WNiCaSrO$_6$ (Pc, monoclinic) | r2SCAN+U | Neel temperature: 24 K | mean-field transition temperature T$_{MF}$: 38 K | θ$_{CW}$: -40 K | width of the magnon spectrum: 10 meV | maximum magnon velocity: 6.9 km/s
Ca10V6O25 (P-6) | HSE06 | calculated bandgap energy: 3.78 eV
cesium actinium scandium sulfide (Cs$_3$Ac$_2$ScS$_6$) (C2/m, monoclinic) | r2SCAN+rVV10 | mean Bader charge on cesium atoms: 0.78 e | mean Bader charge on scandium atoms: 1.91 e | mean Bader charge on actinium atoms: 2.06 e | mean Bader charge on sulfur atoms: -1.40 e
intermetallic SrPd$_9$Al$_2$ (I4$_1$/amd, tetragonal) | r2SCAN | EFG V$_{zz}$ (Sr): -0.69 ×10²¹ V/m² | η$_Q$(Sr): 0.00 | Sr NQCC (absolute value): 5.07 MHz | highest ν$_{NQR}$(Sr): 0.846 MHz | EFG V$_{zz}$ (Al): 1.79 ×10²¹ V/m² | η$_Q$(Al): 0.22
intermetallic MnPt$_9$Al$_2$ (P4/mmm, tetragonal) | r2SCAN | Mn atomic magnetic moment μ(Mn): 4.08 μ_B
NiP$_2$O$_6$ (C2/c, monoclinic) | r2SCAN+U | average volume of nickel atoms by Bader partitioning: 8.7 Å3 | average volume of phosphorus atoms by Bader partitioning: 2.8 Å3 | average volume of oxygen atoms by Bader partitioning: 14.2 Å3
La2NiAu3Ge4 (P-4m2) | r2SCAN | spectral width of the hyperbolic regime: 0.00 eV | interband ε$_2$ averaged over 800–2500 nm: 29
potassium cerium gold sulfide (KCeAuS$_3$) (Cmcm, orthorhombic) | r2SCAN with spin–orbit coupling | r2SCAN band gap with spin-orbit coupling: 0.82 eV
cerium rhodium carbide (CeRhC$_2$) (P4$_3$, tetragonal) | r2SCAN | volume-normalised absorption cross-section of a small spherical particle in water over 400–700 nm: 12 μm²/μm³ | volume-normalised absorption cross-section of a small spherical particle in water over 700–1350 nm: 2.7 μm²/μm³
cesium manganese chloride (CsMnCl$_3$) (R$\bar{3}$m, rhombohedral) | r2SCAN+U+rVV10 | E(VB) − E(VB−1) in the spin channel of the valence-band maximum: 0.00 eV
intermetallic La$_6$RuIn$_2$ (P$\bar{6}$2m, hexagonal) | r2SCAN | closest La–Ru contact distance: 2.90 Å | closest La–In contact distance: 3.42 Å
holmium palladium germanide (Ho$_3$Pd$_4$Ge$_4$) (Immm, orthorhombic) | r2SCAN | bare conduction-electron plasma energy E$_p$: 3.07 eV | minimum unscreened plasma energy over polarizations: 2.68 eV | lowest volume plasmon energy E$_p$: 15.55 eV | solar absorptivity of the opaque material: 51 % | T$_{vis}$ of a 10 nm film: 28 % | spectral width of the hyperbolic regime: 0.00 eV